When a Cl atom (bonded to Hf of the surface; accepting an H bond from O; Cl-surface Hf 2.56 Å) of reacted Si2Cl6 (split into Cl4Si2 (on O) and 2 × Cl (on Hf)) on hydroxyl-terminated monoclinic HfO<sub>2</sub> (-111) (terminal OH: 2.3 nm⁻², bridging OH: 2.3 nm⁻², H<sub>2</sub>O: 2.3 nm⁻²) (coverage 0.76 per nm²) is calculated with HSE06 ΔSCF on r2SCAN+rVV10 geometries (remark: not checked against measurements; other products may be lower), the chemical shift ΔE<sub>b</sub> of the chlorine 2p3/2 binding energy relative to chlorine bonded to silicon in Si<sub>2</sub>Cl<sub>6</sub> vapour is -3.85 eV.
When niobium interstitial in amorphous Ru<sub>72</sub>B<sub>28</sub> (relaxed from the largest voids, mean over sites) is calculated with RPBE on r2SCAN geometries (remark: not checked against measurements; a learned potential made the glass), the heat of solution relative to bulk Nb is -0.33 eV.
When the reaction O-H* + ReF6 → O-ReF5* + HF (first ligand exchange) on α-cristobalite SiO2(101) with 4.9 single silanols per nm² (1.63 nm² cell) is calculated with r2SCAN+rVV10 (remark: not checked against measurements), the adsorption energy before reaction, E(adsorbed) − E(separated) is -0.39 eV, the reaction energy with both reactants and products at infinite separation is -0.33 eV, the energy of reaction from isolated reactants to isolated products, at the best site identified is -0.41 eV, the E<sub>rxn</sub> with the gaseous product still adsorbed, relative to the separated reactants is -0.33 eV and the desorption energy of the gas-phase product is 0.00 eV.
When the aqueous cleavage of the Zr-O bond of Zr(OH)3-OZr(OH)3 (a cluster model of ZrO2) by HO2⁻ (keeping its O-O bond) (3 further explicit waters, etchant at 1 mol/L, a path on which the metal first binds the new group) is calculated with ωB97M-V/SMD//B3LYP-D4 (remark: this method missed its lab check; the metal has fewer neighbors than in many solids, so may react far more easily than its film; the metal may hold too few waters; ωB97M-V's barriers on metals are below measured ones; forms with a further bridge, which can be much lower, were left out), the largest free energy barrier at 25 °C measured from the reactants or any preceding minimum is 42.8 kJ mol⁻¹ and the log10 of the Eyring rate constant per bond (s⁻¹) at 25 °C and 1 M etchant is 5.3.
When an H atom (of a hydroxyl; nearest O at 0.971 and 2.13 Å; its O has In at 2.25 Å (which has 5 O), In at 2.29 Å (6 O), In at 2.32 Å (6 O)) at interstitial H (charge +1; as a hydroxyl; nearest metals Zn at 2.4 Å, In at 2.6 Å, Zn at 2.8 Å, In at 2.9 Å and In at 2.9 Å) in amorphous In-Zn oxide (In:Zn = 2:1) is calculated with DFT-r2SCAN (remark: such values missed their lab check, which had only other elements; a learned potential made the glass), the quadrupolar coupling C_Q(²H) is 0.279 MHz and the quadrupolar asymmetry is 0.08.
We ran harmonic transition-state theory on RPBE//rev-vdW-DF2 on cleavage of AlBr<sub>2</sub>Cl* into AlBrCl* + Br* on a D0₂₃ ZrAl<sub>3</sub>(110) slab terminated by Al and found that its base-10 logarithm of the forward reaction rate constant in s⁻¹ at 200 °C is 12.1, its base-10 logarithm of the forward reaction rate constant in s⁻¹ at 300 °C is 12.2, its base-10 logarithm of the forward reaction rate constant in s⁻¹ at 400 °C is 12.2, its log10(k<sub>rev</sub>/s⁻¹) at 300 °C, per site at unit coverages is 10.0 and its reactive sticking coefficient at 300 °C (log10) is 0.0.
When solute Os atoms in Mo<sub>3</sub>Si in #223 (rich limits set by the pure elements or spontaneous vacancies, ignoring other compounds) is calculated with PBEsol on r2SCAN geometries (remark: not checked against measurements; a lower, disordered structure isn't counted; this route is in doubt), the activation energy for interstitial diffusion at equilibrium under Mo-rich conditions, referenced to the most stable site is 7.71 eV and the activation energy for interstitial diffusion at equilibrium under Si-rich conditions, referenced to the most stable site is 7.79 eV.
We ran optB88-vdW//rev-vdW-DF2 on the reaction SiH3CH3* → CH3* + SiH3* on Si-terminated NiSi2(111) precovered with 9.5 Cl per nm² (1.15 nm² cell) (remark: not checked against measurements; the surface itself rearranges; the layer rearranges into a higher form than its reference, and a lower one may exist) and found that its reaction energy with each species adsorbed separately is 1.10 eV.
We ran LDA on rescaled PBEsol geometries on the loosely packed step along the [11-2] direction on the (111) facet of Pt in #225 (unreconstructed, one layer high, from the vicinal (354) surface with terraces 11.1 Å wide) (remark: such dipoles came out smaller than the few measured ones) and found that its step dipole per period along the edge (positive values lower the work function) is 0.253 D.
When the Al–C complex (Al<sub>Si</sub>–C<sub>Si</sub>) in 4H-SiC (4H polytype, charge 0, spin 1/2, on the quasi-cubic site of Si and the quasi-cubic site of Si, about C1 symmetry, nucleus: Si with 4 C at 1.86 to 1.94 Å, 1.94 Å from the atom with the most spin) is calculated with DFT-HSE06 (remark: the isotropic part lacks core polarization), the ²⁹Si isotropic hyperfine coupling constant is 23.3 MHz and the anisotropic HF interaction constant b for ²⁹Si (defined by A∥ = a + 2b) is -0.46 MHz.
We ran DFT-PBEsol on wurtzite ZnO with Be on 25% of the cation sites ((0001) film at +3% biaxial strain, one quasi-random Zn36Be12O48 cell, uniform polarization reversal through the layered hexagonal structure) (remark: not checked against measurements) and found that its ferroelectric switching energy barrier is 157.8 meV per formula unit, its energy offset of the reversed-polarization state from the starting state, without dopant migration is -2.5 meV per formula unit and its spontaneous polarization P<sub>s</sub> (half the switched charge along c) is 81.2 μC/cm2.
We ran PBE0-D3(BJ)/SMD//B3LYP-D4 on the aqueous cleavage of the Si-O bond of Si(CH=CH2)(CH3)2-OSiH3 (a cluster model of a silylated oxide or low-k film) by F⁻ (3 further explicit waters, etchant at 1 mol/L, associative path) (remark: this method missed its lab check; the change with temperature is unreliable) and found that its log10 of the Eyring rate constant per bond (s⁻¹) at 80 °C and 1 M etchant is -2.6.
When a Bi dopant on a La site (Bi<sub>La</sub>) in hexagonal La<sub>2</sub>O<sub>3</sub> in #164 (charge 0, atom: O with 1 Bi at 2.20 Å and 3 La at 2.41 Å, 2.2 Å from the defect) is calculated with DFT-r2SCAN, the ground-state partial charge on oxygen from Bader analysis is -1.33 e and the change in O Bader charge relative to the perfect crystal is 0.03 e.
When one excess Sn atom in hydrogenated a-SiCN at 21 at.% H (mean over cells' lowest sites) is calculated with HSE06 on r2SCAN geometries (remark: not checked against measurements; the glass is a bond-switching model; the guest binds to a flaw of the glass in some cells), the (+2/0) CTL above the VBM is 1.55 eV.
When an Er dopant on a Ti site (Er<sub>Ti</sub>) in tetragonal PbTiO<sub>3</sub> is calculated with DFT-HSE06 (remark: this charge state isn't settled), the nearest-neighbor Er-O distance (charge state +1) is 2.14 Å, the distance of the Er atom from the lattice site, charge +1 is 0.06 Å, the nearest-neighbor Er-O distance (charge state -1) is 2.09 Å and the distance of the Er atom from the lattice site, charge -1 is 0.08 Å.
We ran PBE0-D3(BJ)/SMD//B3LYP-D4 on the aqueous oxidation of the Si-H bond of SiH(OH)2-H by H2O2 (3 further explicit waters, etchant at 1 mol/L, an alternative to the lowest path found, multistep oxidation) (remark: this method missed its lab check) and found that its largest free energy barrier at 25 °C measured from the reactants or any preceding minimum is 105.8 kJ mol⁻¹.